First-principles data

r²SCAN run on beta-WP₂, (100)-plane biaxial strain: -2% finished: longest P bond length in the first coordination shell = 2.132 Å, relative change in the (100) interplanar spacing = 1.404 %